Calculated properties

When CdYAsSe (space group R3m, rhombohedral) is calculated with HISS+SOC, the calculated smallest direct gap is 2.551 eV and the direction-averaged hole mass m_h (harmonic mean) is 1.407 m₀.